Simulation summary

| compound | symmetry | system | theory | remark | result |
|---|---|---|---|---|---|
| NaBiTi2O6 | R3 | neutral Bi-on-Na antisite, calculated in a cell of 40 atoms | DFT-LDA | - | maximum atom-resolved spin moment 0.000 μB |
| NbMo3(1 1 0) surface | Fm-3m | d_slab = 4.5 Å | HSE06 hybrid DFT | - | calculated band-gap energy 0.00 eV |
| Nb3Se4(0001) surface | P6_3/m | d_slab = 6.9 Å | PET-OMat-S (machine-learned potential) | - | surface energy σ 0.87 J m-2 |
| ZrAuAl2 | - | (001) thin film, slab thickness of about 13 Å, indexed in the ordered cell, Al atoms nearest the surface replaced with Ga | HSE06 hybrid DFT | - | D(E) averaged from about 0.2 eV below to about 0.2 eV above E_F 0.515 states/eV per atom |
| Zr5TaSb2 | C2/c | - | HSE06 hybrid DFT | - | D(E) averaged from about 0.4 eV below to about 0.4 eV above E_F 0.618 states/eV per atom |
| Sn3SiO8 | P3m1 | - | MACE-MPA-0 (machine-learned potential) | - | E_form -1.71 eV per atom |
| Mg3AgZn8 | P3m1 | neutral vacancy on the Zn sublattice (site 2 of 4), 36-atom host supercell, chemical potentials taken from the elemental phases | r2SCAN meta-GGA | - | energy of formation 0.54 eV |
| SnGe5(0 0 1) surface | P2_1/m | H-terminated 10.1 Å slab | r²SCAN+rVV10 | - | IP 4.52 eV |
| BaNiGe(0 0 1) surface | Cmce | d_slab = 3.9 Å | HSE06 hybrid DFT | doubtful: this k-mesh is coarse for a metal | electron affinity (EA) 3.53 eV |
| BiNO4 | Aem2 | isolated sheet, 1L | HISS+SOC | - | IP 9.90 eV |
| Ca4Ag3AuPb8 | I-42m | - | DFT-LDA | doubtful: it includes the strain energy of another functional's geometry | E_form -0.37 eV per atom |
| TiHf2NbC4 | R3m | - | HSE06 hybrid DFT | doubtful: it includes the strain energy of another functional's geometry | E_form -0.95 eV per atom |
| Zr2ZnAl | - | (010) thin film, slab thickness of about 8 Å, indexed in the ordered cell, Al atoms nearest the surface replaced with Ga | r2SCAN meta-GGA | - | D(E) averaged from about 0.2 eV below to about 0.2 eV above E_F 1.033 states/eV per atom |
| Y4CSn2(1 0 0) surface | I4/mmm | d_slab = 11.8 Å | AM05 | - | calculated band-gap energy 0.00 eV |
| BaCaLaNbO6 | Cm | - | SevenNet-0+D3(BJ) (machine-learned potential) | - | cell volume per atom 15.3 Å3/atom |
| ScMnGe(10-10) surface | P-62m | d_slab = 16.9 Å | r2SCAN meta-GGA | - | net magnetic moment μ 1.23 μB/atom |